First-principles data

LDA run on K2HgSnSe4 (space group I-42m) finished: formation enthalpy = -0.75 eV per atom
rev-vdW-DF2 run on ZrTeS2 (space group Pm), +2% biaxial strain in the (001) plane finished: mean atomic volume = 24.2 Å³/atom
r2SCAN run on ScNiPd3In (space group R3m), on the lattice of GdNiPd3In finished: DOS near EF (about ±0.2 eV) = 0.619 states/eV per atom
SCAN+rVV10 run on Nb2MoCo (space group P4/mmm) finished: DOS near EF (about ±0.2 eV) = 0.548 states/eV per atom, avg. Fermi velocity vF = 4.267 10⁵ m/s, DOS spin polarization near EF = 47.73 %, highest spin magnetic moment among all atomic sites = 1.585 Bohr magnetons
SG4 run on C10H4Bi2S2 (space group P21/c) finished: DOS near EF (about ±0.4 eV) = 0.095 states/eV per atom
rMGGAC run on Li3Zn (space group Fm-3m) finished: DOS near EF (about ±0.2 eV) = 0.412 states/eV per atom, avg. Fermi velocity vF = 8.132 10⁵ m/s
PET-MAD-S 1.6 (machine-learned potential) run on Au6CdBi (space group Pmm2) finished: incompressibility = 111 GPa
PBEsol run on neptunium(III) iodide (space group P63/m) (remark: not the ground state) finished: length of lattice vector a = 8.548 Å, unit-cell edge length c = 4.530 Å, volumetric mass density = 7.158 g/cm^3, mean nearest-neighbour distance = 3.206 Å; vs experimental value: NpI3 (orthorhombic, Cmcm): density = 6.82 g/cm³
r2SCAN run on Ba4SnGeBi4 (space group Cm), +2.4% biaxial strain in the (010) plane, other dimensions held finished: mean nearest-neighbour distance = 3.154 Å, shortest center-to-vertex distance in the Bi coordination polyhedron = 2.840 Å, d_max from Bi to its first coordination shell = 3.009 Å
PBEsol+DMFT run on niobium diarsenide (space group C2/m) finished: largest lasting magnetic moment of any d shell in the paramagnetic regime = 0.000 Bohr magnetons, largest equal-time local magnetic moment of any d shell = 1.711 Bohr magnetons, mass enhancement m*/m = 1.059
r2SCAN run on tantalum(IV) carbide (space group P-62m) finished: volumetric mass density = 13.17 g/cm^3, mean nearest-neighbour distance = 2.164 Å, length of lattice vector a = 5.300 Å, unit-cell edge length c = 3.001 Å, average distance from the C site to its 5 nearest neighbors = 2.190 Å; vs experimental value: TaC (Fm-3m): density = 14.4 g/cm³ (X-ray)
HSE06 run on ScCsMo2O8 (space group P-3m1) finished: mean atomic volume = 20.4 Å³/atom
EAM (force field) run on TiW2Al5 (space group P4/mmm) finished: incompressibility = 109 GPa
r2SCAN+D4 run on CH7N7O4 (space group Pc), +1.2% biaxial strain in the (001) plane (remark: doubtful) finished: conduction-band effective mass = 7.28 mₑ
PBEsol run on FeCo10Ni (space group Pmm2), at 20 GPa finished: length of lattice vector a = 2.398 Å, cell length b = 11.68 Å, unit-cell edge length c = 4.159 Å, volumetric mass density = 10.03 g/cm^3, mean nearest-neighbour distance = 2.381 Å, shortest center-to-vertex distance in the Co coordination polyhedron = 2.373 Å
PET-OMat-S (machine-learned potential) run on Ca3MgZn2N2As2 (space group Pm) finished: lowest optical phonon frequency at Γ (imaginary shown as negative) = 53.20 cm⁻¹